Simulation summary

trigonal Y2GaI2 (space group #164) by PBEsol => electrical resistivity at 300 K 83.5 μΩ-cm
cubic LiPdAl2 (space group #225) by PBEsol => electrical resistivity at 300 K 5.8 μΩ-cm
tetragonal Pt5PbSi (space group #123) by r2SCAN => electrical resistivity at 300 K 22.4 μΩ-cm
tetragonal MgRuAs (space group #129) by r2SCAN => electrical resistivity at 300 K 76.3 μΩ-cm
hexagonal Y2B2Cl (space group #194) by r2SCAN => electrical resistivity at 300 K 18.3 μΩ-cm
Ti2B2C (space group R-3m) by r2SCAN => electrical resistivity at 300 K 6.6 μΩ-cm
ScCuSn (space group P63mc) by r2SCAN => electrical resistivity at 300 K 21.2 μΩ-cm
rhombohedral Li2Si (space group #166) by r2SCAN => electrical resistivity at 300 K 17.8 μΩ-cm
rhombohedral LiTi3P4 (space group #166) by PBEsol => electrical resistivity at 300 K 77.2 μΩ-cm
MgRh2Al (space group P4/mmm) by PBEsol => electrical resistivity at 300 K 3.1 μΩ-cm
TaN (space group P-62m) by r2SCAN => electrical resistivity at 300 K 11.5 μΩ-cm [experiment: resistivity = 128 μΩ cm (ε)]
LiPt3Sn2 (space group P6/mmm) by r2SCAN => electrical resistivity at 300 K 9.2 μΩ-cm
tetragonal HfGeTe (space group #129) by r2SCAN => electrical resistivity at 300 K 16.4 μΩ-cm
NaHg2 (space group P6/mmm) by r2SCAN => electrical resistivity at 300 K 22.6 μΩ-cm
tetragonal SrPdN (space group #131) by PBEsol => electrical resistivity at 300 K 5.5 μΩ-cm
cubic LiHgBi (space group #216) by PBEsol => electrical resistivity at 300 K 16.5 μΩ-cm
Ba2Pd (space group I4/mmm) by r2SCAN => electrical resistivity at 300 K 75.2 μΩ-cm
hexagonal TiBeC (space group #187) by r2SCAN => electrical resistivity at 300 K 12.6 μΩ-cm
orthorhombic Ca2GaGe (space group #38) by r2SCAN => electrical resistivity at 300 K 36.9 μΩ-cm
tetragonal LiPt2Zn (space group #123) by PBEsol => electrical resistivity at 300 K 3.9 μΩ-cm
hexagonal NbS (space group #187) by PBEsol => electrical resistivity at 300 K 16.0 μΩ-cm
Sc2PbC (space group P63/mmc) by r2SCAN => electrical resistivity at 300 K 25.9 μΩ-cm
tetragonal NaCa2Cu6Ge6 (space group #139) by r2SCAN => electrical resistivity at 300 K 13.4 μΩ-cm
tetragonal NaMgPt2 (space group #123) by PBEsol => electrical resistivity at 300 K 3.9 μΩ-cm